DFT results

diamond cubic Si (Fd-3m), C on a lattice site neighboring S on a lattice site, charge +1, spin 1/2, about C3v symmetry, nucleus: S with 3 Si at 2.30 to 2.31 Å, part of the defect, 3.21 Å from the atom with the most spin by r2SCAN on HSE06 geometries (remark: sensitive to the k-mesh) -> ³³S NQCC 23.3 MHz, spin density integrated over the atom's Voronoi cell 0.018 electrons